DFT (r2SCAN) gives oxygen vacancy (V_O) close to the interface between amorphous SiO$_{2}$ and amorphous InGaZnO$_{4}$ (model 2) (1.3 Å into the amorphous InGaZnO4 from interface 2, total charge 0, reaction: the O vacancy + H2 → 2 H on its cations) (remark: one path at one site in one model; an end point may not be fully relaxed; more than one step, with one saddle converged; not checked against measurements) a reverse barrier of 1.37 eV.
DFT (r2SCAN) predicts that a Si₂Ge≡Si• centre near the HfO$_{2}$/SiO$_{2}$/Si$_{0.75}$Ge$_{0.25}$(001) interface, Si$_{0.75}$Ge$_{0.25}$ pseudomorphically strained to Si (0.4 Å into the Si0.75Ge0.25 from interface 1, the upper (001) face of Si0.75Ge0.25 against SiO2, total charge 0, reaction: Si-H → bare Si + H in a nearby bond) (remark: one path at one site in one model; the products have a lower arrangement; the same calculation in HSE06 missed its lab check) has a reverse barrier of 0.61 eV and a reaction energy (final less initial state) of 1.84 eV.
HSE06-D3(BJ)//r2SCAN+rVV10 with a ωB97M-V cluster correction predicts that the etch step (*O)SiF3 + CH3F(g) → *OCH3 + SiF4(g) (CH3F breaking the last Si-O back bond; once the site has reacted with 2 HF) on α-cristobalite SiO$_{2}$ cut along the (101) plane and hydroxylated to 4.9 Q³ Si–OH groups per nm² (1.63 nm² surface cell) (remark: r2SCAN+rVV10 missed its lab check on barriers; a higher saddle may lie on the way; the saddle covers only a later part of the step; the saddle covers only part of the step) has a reverse barrier (from the adsorbed products) of 2.52 eV.
r2SCAN+rVV10 gives the etch step *Ti + *OH + HF(g) + H2O(g) → *Ti-F + H2O(g) + H2O(g) (HF turning OH into H2O, with H2O as the proton's relay) on hydroxylated anatase TiO$_{2}$(001) carrying 4.7 singly coordinated OH per nm² (1.28 nm² surface cell) (remark: not checked against measurements; other bonds change too) a reverse barrier (from the adsorbed products) of 0.45 eV and an overall barrier (largest rise from any state to a later one, desorption included) of 1.14 eV.
r2SCAN+rVV10 gives the etch step *IrBr2 + *Br → IrBr3(g) (the Ir is an adatom, and takes Br from the terrace) on (111) surface of iridium carrying 1.0 Br per nm² on the terrace (1.02 nm² surface cell) (remark: not checked against measurements; a higher saddle may lie on the way; the product is barely a minimum) a reverse barrier (from the adsorbed products) of 0.02 eV.
RPBE gives a Si3≡C• dangling bond near the Al$_{2}$O$_{3}$/4H-SiC(0001) interface (1.0 Å into the 4H-SiC from interface 2, the C face, (000-1), of 4H-SiC against Al2O3, total charge 0, reaction: among the atoms of C• + H2, a step that breaks C-H and Al-H and forms C-H, Al-H and Al-H) (remark: one path at one site in one model; a more direct path may be much lower; an end point may not be fully relaxed; more than one step, with one saddle converged; the same calculation in HSE06 missed its lab check) a reverse barrier of 0.96 eV.
HISS predicts that vacant O site near the boundary between non-crystalline Al$_{2}$O$_{3}$ and non-crystalline InGaZnO$_{4}$ (1.2 Å into the amorphous Al2O3 from interface 1, total charge +1, reaction: H in the O vacancy → the vacancy + H on a nearby anion) (remark: one path at one site in one model; the products have a lower arrangement; not checked against measurements) has a reverse barrier of 1.09 eV.
r2SCAN+rVV10 predicts that a regular In-O bond near the interface of amorphous Al2O3 on amorphous In3GaZn2O8 (1.7 Å into the amorphous In3GaZn2O8 from interface 1, total charge 0, reaction: In-O + H2 → In-H + H-O) (remark: one path at one site in one model; may include a change elsewhere in the stack; the end is hardly a minimum; not checked against measurements) has a reverse barrier of 0.01 eV and a reaction energy (final less initial state) of 0.50 eV.